compound  space group  functional  computed direct gap Eg^dir [eV]  computed fundamental gap including spin–orbit effects [eV]  computed lowest direct bandgap including spin-orbit interaction [eV]
F8 I1 K3  I4/mmm, tetragonal  HSE06  5.62  4.92  5.07